Formula	System	Method	Remark	Result
amorphous oxide with a metal composition of In:Ga:Zn = 1:2:1	Zn atom (neighbours O at 1.99, 1.99, 2.01 and 2.08 Å; nearest metal Ga at 2.80 Å; 2.92 Å from the defect) at interstitial H (charge +1; as a hydroxyl; nearest metals Ga at 2.5 Å, Ga at 2.5 Å, Zn at 2.9 Å, In at 3.0 Å and In at 4.0 Å)	HSE06 on r2SCAN geometries	such values missed their lab check; a learned potential made the glass; includes a lasting rearrangement of the glass; the sign means little, as η is near 1	nuclear quadrupole coupling constant C_Q of ⁶⁷Zn -20.1 MHz; quadrupole asymmetry parameter η 0.91
near-surface outward diffusion of atomic N in the Si-terminated NbSi2(10-12) slab	subsurface (up to 2.15 Å deep) → surface, most stable site of each, for the weakest-bound N at 4.9 atoms/nm² (5/cell), others still adsorbed	RPBE + harmonic transition-state theory on rescaled rev-vdW-DF2 geometries and vibrations	not checked against measurements	log₁₀(k/s⁻¹) at 200 °C 7.9; log₁₀(k/s⁻¹) at 300 °C 8.8; log₁₀(k/s⁻¹) at 400 °C 9.5